Calculated properties

At the DFT-LDA level, an ultrathin sheet of ZnSiCS [R3m, No. 160] (3L) shows a mean density of states in a window of roughly ±0.2 eV centred on EF of 0.232 states/eV per atom.
At the vdW-DF-cx level, the (100) facet of LaPdGa3 [I-4m2, No. 119] (8.5 Å slab) shows a mean density of states in a window of roughly ±0.2 eV centred on EF of 0.419 states/eV per atom.
According to optB88-vdW, the (11-20) surface of Cu2SnBi [P-6m2] (4.2 Å film) (remark: doubtful) has a mean density of states in a window of roughly ±0.2 eV centred on EF of 0.416 states/eV per atom.
At the DFT (PBEsol) level, the (100) surface of WP2 [Cmc21] (9.5 Å film) shows a mean density of states in a window of roughly ±0.2 eV centred on EF of 0.596 states/eV per atom.
At the WC level, a (110) surface slab of CaAu2Cd (~7 Å thick, outermost Ca replaced by Ag) (remark: doubtful) shows a mean density of states in a window of roughly ±0.2 eV centred on EF of 0.412 states/eV per atom.
At the DFT (PBEsol) level, Ge2SbAuTe5 [P3m1, No. 156] shows a mean density of states in a window of roughly ±0.2 eV centred on EF of 0.553 states/eV per atom.
At the DFT (PBEsol) level, the (001) facet of lautite (CuAsS) [Pnma, No. 62] (8.1 Å slab) shows a mean density of states in a window of roughly ±0.2 eV centred on EF of 0.527 states/eV per atom.
At the DFT (PBE) level, VTaC2 [R-3m, No. 166] shows a mean density of states in a window of roughly ±0.2 eV centred on EF of 0.391 states/eV per atom and an average vF of 5.071 10⁵ m/s.
At the DFT-LDA level, the (100) facet of YVAl6 [I4mm, No. 107] (6.0 Å slab) shows a mean density of states in a window of roughly ±0.2 eV centred on EF of 0.710 states/eV per atom.
At the DFT (PBE) level, Au2CuSn [P4mm, No. 99] shows a mean density of states in a window of roughly ±0.2 eV centred on EF of 0.289 states/eV per atom and an average vF of 9.793 10⁵ m/s.
According to DFT (PBEsol), a (110) film of CoSi2 (about 9 Å thick, with W for the outermost Si) has a mean density of states in a window of roughly ±0.2 eV centred on EF of 0.884 states/eV per atom, a spin polarization near EF of -7.82 % and a largest atomic spin magnetic moment of 0.151 μ_B.
According to r2SCAN meta-GGA, a (110) surface slab of FeCo (~10 Å thick, outermost Co replaced by Mn) has a mean density of states in a window of roughly ±0.2 eV centred on EF of 0.650 states/eV per atom, a spin polarization near EF of -52.01 % and a largest atomic spin magnetic moment of 3.537 μ_B.